DFT results

We ran HSEsol on Cs<sub>3</sub>InO<sub>6</sub>Tl<sub>2</sub> (space group C2/m) (remark: doubtful: it includes the strain energy of another functional's geometry) and found that its excess enthalpy over a mechanical mixture of R-3m CsTlO<sub>2</sub> and R-3m CsInO<sub>2</sub> is 0.599 meV/atom.